{"compound": "monoclinic AsS2Sb2 (20-1) surface", "space_group": "C2/m, monoclinic", "system": "terminated by Sb over SbAsS, from the bulk band edges", "method": "r²SCAN+rVV10", "EA [eV]": 4.03}
{"compound": "cubic C7V8", "space_group": "P4332, cubic", "method": "r²SCAN", "V/N [Å³/atom]": 9.5}